Computed values

PET-OMat-S (machine-learned potential) predicts that tetragonal ScAlGe (#139) has an elastic modulus C44 of 36.41 GPa, a Poisson's ratio (Voigt–Reuss–Hill average) of 0.269, a longitudinal wave speed cL in a polycrystal of 5.767 km/s, a transverse wave speed cT in a polycrystalline solid of 3.243 km/s and a Debye temperature from elastic wave velocities of 408.1 K.
SevenNet-l3i5 (machine-learned potential) predicts that rhombohedral Ti2WAl3 (#166) has an elastic modulus C44 of 61.23 GPa, a Poisson's ratio (Voigt–Reuss–Hill average) of 0.272, a longitudinal wave speed cL in a polycrystal of 5.475 km/s, a transverse wave speed cT in a polycrystalline solid of 3.065 km/s and a Debye temperature from elastic wave velocities of 399.9 K.
PET-OMAD-S (machine-learned potential) predicts that tetragonal Pd7Tl (#139) has an elastic modulus C44 of 68.28 GPa, a Poisson's ratio (Voigt–Reuss–Hill average) of 0.387, a longitudinal wave speed cL in a polycrystal of 4.187 km/s, a transverse wave speed cT in a polycrystalline solid of 1.800 km/s and a Debye temperature from elastic wave velocities of 244.0 K.
PET-MAD-S 1.6 (machine-learned potential) gives tetragonal CsTl2NbSe4 (#121) an elastic modulus C44 of 2.13 GPa, a Poisson's ratio (Voigt–Reuss–Hill average) of 0.368, a longitudinal wave speed cL in a polycrystal of 2.134 km/s, a transverse wave speed cT in a polycrystalline solid of 0.976 km/s and a Debye temperature from elastic wave velocities of 100.6 K.